DFT results

Q: What does derived from the RPA on formation and cohesion (on PBEsol's orbitals) give for CaBeVN3 (Cc)?
A: The ΔEf per N atom (RPA) is -2.03 eV.

Task: estimate the derived from the RPA on formation and cohesion (on PBEsol's orbitals) result for orthorhombic ZnSiN2 (Pna21).
Answer: ΔEf per N atom (RPA) -1.76 eV

Task: estimate the derived from the RPA on formation and cohesion (on PBEsol's orbitals) result for BN (F-43m).
Answer: ΔEf per N atom (RPA) -2.55 eV

Q: What does derived from the RPA on formation and cohesion (on PBEsol's orbitals) give for SrZnSi2N4 (P-62c)?
A: The ΔEf per N atom (RPA) is -2.12 eV.